Computed values

| Crystal | Symmetry | Theory | Average volume per atom [Å3/atom] |
|---|---|---|---|
| PdTl6 | P4/mmm | MACE-MPA-0 (machine-learned potential) | 29.1 |